Calculated properties

Q: What does Stillinger-Weber (force field) give for Zn4S2SeTe (space group P3m1) (+4.5% uniaxial strain along [0001], other dimensions held)?
A: The elastic strain energy is 16.31 meV atom⁻¹ and the uniaxial stress σ (positive in tension) is 4.815 GPa.